Computed values

Calculations on half-Heusler GeNiZr in F-43m (+3% biaxial strain in the (001) plane) with SG4 (remark: without LO-TO splitting) yield a maximum zone-center phonon frequency (no LO-TO splitting) of 247 1/cm. With DFT-HSE06, we obtain for MgPbYZn2 in I-4m2 (remark: without LO-TO splitting) a maximum zone-center phonon frequency (no LO-TO splitting) of 255 1/cm. Calculations on ZrVW2 in P4/mmm (on the lattice of NbVW2) with SevenNet-l3i5 (machine-learned potential) (remark: without LO-TO splitting) yield a maximum zone-center phonon frequency (no LO-TO splitting) of 256 1/cm. With PET-OMAD-S (machine-learned potential), we obtain for Ga3InP2Sb2 in R3m (+4.5% shear strain between [11-20] and [1-100]) (remark: without LO-TO splitting) a maximum zone-center phonon frequency (no LO-TO splitting) of 344 1/cm.